compound & case & method & remark & reaction enthalpy at 298 K [kJ/mol] \\
\hline
gas-phase abstraction Ir(EtCp)(cod) + CH3 → Ir(cyclo[C(CHCH3)CHCHCHCH])(cod) + CH4 & cod: 1,5-cyclooctadiene & r²SCAN-D4//ωB97X-D3(BJ) & the same calculation in ωB97M-V missed its lab check on transition metals' reaction enthalpies & -72.3 \\